{"compound": "beta-Si3N4", "space_group": "P63/m", "system": "C on N's site next to interstitial H, charge -1, spin 1/2, on the N site with 3 Si at a mean 1.74 Å, about Cs symmetry, nucleus: N with 3 Si at 1.70 to 1.73 Å, 1.73 Å from the atom with the most spin", "method": "PBEsol on HSE06 geometries", "remark": "this charge is never the stable one", "¹⁴N isotropic hyperfine coupling constant [MHz]": 49.8, "nitrogen-14 anisotropic hyperfine parameter (A∥ − a)/2 [MHz]": 2.03, "¹⁴N quadrupole coupling constant e²qQ/h [MHz]": -1.68, "Voronoi spin population of the atom [electrons]": 0.067}